DFT results

crystal; space group; expt.; functional; result
trigonal Cr₂Li₉F₁₅; P3̄; -; r2SCAN+U; "mass density 3.06 g/cm^3; formation energy with respect to competing phases 19 meV atom⁻¹"
NaAsSe2; P2/c; -; DFT (r2SCAN); "mass density 4.34 g/cm^3; cohesive energy of the solid 2.83 eV per atom"
tetragonal CaRb₂H₄; I4/mmm; -; DFT (r2SCAN); "mass density 2.40 g/cm^3; formation energy with respect to competing phases 4 meV atom⁻¹"
rhombohedral Bi₂Sn₂Nb₃Rb; R3̄m; -; DFT (r2SCAN); "mass density 7.60 g/cm^3; formation energy with respect to competing phases 7 meV atom⁻¹; cohesive energy of the solid 4.14 eV per atom; density of states at the Fermi level 0.29 per eV per atom"
orthorhombic OsK₂NCl₅; Pnma; -; r2SCAN+rVV10; "mass density 3.57 g/cm^3; formation energy with respect to competing phases 80 meV atom⁻¹; cohesive energy of the solid 3.71 eV per atom"
monoclinic InCa₃Sb₃; Cm; -; BEEF-vdW; "mass density 4.39 g/cm^3; density of states at the Fermi level 0.01 per eV per atom"
monoclinic NbAgO₂F₂; Pc; -; optB86b-vdW; "mass density 5.27 g/cm^3; formation energy with respect to competing phases 23 meV atom⁻¹"
K2LiAlF6; P-3m1; K2LiAlF6 (high-temperature form, P3m1): density 2.998 g/cm³ (single crystal, X-ray density, X-ray diffraction); DFT (r2SCAN); "mass density 2.83 g/cm^3; formation energy with respect to competing phases 57 meV atom⁻¹; cohesive energy of the solid 4.65 eV per atom"
cubic Al₂₀V₂Th; Fd3̄m; -; DFT (r2SCAN); "mass density 3.84 g/cm^3; formation energy with respect to competing phases -30 meV atom⁻¹; cohesive energy of the solid 4.01 eV per atom; density of states at the Fermi level 0.34 per eV per atom"
tetragonal BeCaSiO₄; I4̄; -; r2SCAN+rVV10; "mass density 2.85 g/cm^3; cohesive energy of the solid 6.32 eV per atom"
tetragonal ZrYSb; P4/nmm; -; r2SCAN+rVV10; "mass density 6.61 g/cm^3; formation energy with respect to competing phases -36 meV atom⁻¹; cohesive energy of the solid 5.35 eV per atom; density of states at the Fermi level 0.69 per eV per atom"
monoclinic rubidium molybdate; -; density 3.85 g/cm³; DFT (r2SCAN); "mass density 3.88 g/cm^3; formation energy with respect to competing phases -152 meV atom⁻¹; cohesive energy of the solid 4.92 eV per atom"
tetragonal Al₂Fe₂Ca; I4/mmm; -; DFT (r2SCAN); "mass density 3.74 g/cm^3; cohesive energy of the solid 3.64 eV per atom; density of states at the Fermi level 0.484 per eV per atom"
cubic cesium lead fluoride; -; density 6 g/cm³; DFT (r2SCAN); "mass density 5.84 g/cm^3; formation energy with respect to competing phases 12 meV atom⁻¹; cohesive energy of the solid 3.92 eV per atom"
trigonal Cu₂PmLiAs₂; P3̄m1; -; DFT (r2SCAN); "mass density 7.02 g/cm^3; formation energy with respect to competing phases -20 meV atom⁻¹; density of states at the Fermi level 0.06 per eV per atom"
tetragonal SnAlLiTe₄; I4̄; -; r2SCAN+rVV10; "mass density 4.76 g/cm^3; formation energy with respect to competing phases 27 meV atom⁻¹; cohesive energy of the solid 3.22 eV per atom"
BaTeO3; P-1; -; DFT (r2SCAN); "mass density 5.48 g/cm^3; formation energy with respect to competing phases -24 meV atom⁻¹; cohesive energy of the solid 4.66 eV per atom"
monoclinic Hg₃Rb₃Cl₅; P2/m; -; r2SCAN+rVV10; "mass density 4.52 g/cm^3; cohesive energy of the solid 2.41 eV per atom"
Li3Al2; R-3m; -; rev-vdW-DF2; "mass density 1.55 g/cm^3; formation energy with respect to competing phases -7 meV atom⁻¹; density of states at the Fermi level 0.20 per eV per atom"
monoclinic indium(III) telluride; Cc; In2Te3 (F-43m): density 5.8 g/cm³, cohesive energy 2.72 eV per atom (heats of formation); r2SCAN+rVV10; "mass density 5.66 g/cm^3; formation energy with respect to competing phases -7 meV atom⁻¹; cohesive energy of the solid 2.98 eV per atom"
VO2F; P21; -; r2SCAN+rVV10; "mass density 3.40 g/cm^3; formation energy with respect to competing phases 13 meV atom⁻¹; cohesive energy of the solid 5.54 eV per atom"
orthorhombic VCoO₄; Cmmm; -; DFT (r2SCAN); "mass density 5.32 g/cm^3; formation energy with respect to competing phases 76 meV atom⁻¹; cohesive energy of the solid 5.38 eV per atom"
LiCaGaF6; P-31c; -; DFT (r2SCAN); "mass density 3.53 g/cm^3; formation energy with respect to competing phases -20 meV atom⁻¹; cohesive energy of the solid 4.75 eV per atom"
triclinic La₄Si₃; P1̄; -; DFT (r2SCAN); "mass density 5.59 g/cm^3; formation energy with respect to competing phases 68 meV atom⁻¹; cohesive energy of the solid 4.94 eV per atom; density of states at the Fermi level 0.49 per eV per atom"
rhombohedral RhPdO₂; R3̄m; -; DFT (r2SCAN); "mass density 8.33 g/cm^3; formation energy with respect to competing phases -19 meV atom⁻¹; cohesive energy of the solid 4.54 eV per atom; density of states at the Fermi level 0.15 per eV per atom"
orthorhombic Ag₅PSe₄Cl₂; Amm2; -; r2SCAN+rVV10; "mass density 5.76 g/cm^3; formation energy with respect to competing phases -6 meV atom⁻¹; cohesive energy of the solid 3.07 eV per atom"
K2PtTe; Cmcm; -; r2SCAN+rVV10; "mass density 5.61 g/cm^3; formation energy with respect to competing phases 170 meV atom⁻¹; cohesive energy of the solid 3.35 eV per atom"
rhombohedral Ge₃As₂Te₆; R3̄m; density 6.29 g/cm³ (trigonal, X-ray density); optB86b-vdW; "mass density 6.29 g/cm^3; formation energy with respect to competing phases 7 meV atom⁻¹"
Zr4CN2S2; R-3m; -; DFT (PBE); "mass density 5.70 g/cm^3; formation energy with respect to competing phases 30 meV atom⁻¹; cohesive energy of the solid 7.02 eV per atom; density of states at the Fermi level 0.08 per eV per atom"
orthorhombic RhThSb; Pnma; -; r2SCAN+rVV10; "mass density 10.73 g/cm^3; cohesive energy of the solid 6.07 eV per atom; density of states at the Fermi level 0.049 per eV per atom"
tetragonal Ga₈CoY₂; P4/mmm; -; DFT (r2SCAN); "mass density 6.77 g/cm^3; formation energy with respect to competing phases 20 meV atom⁻¹; cohesive energy of the solid 3.72 eV per atom; density of states at the Fermi level 0.33 per eV per atom"
monoclinic PdNa₂P₂S₆; C2/m; -; r2SCAN+rVV10; "mass density 2.78 g/cm^3; formation energy with respect to competing phases 52 meV atom⁻¹; cohesive energy of the solid 3.60 eV per atom"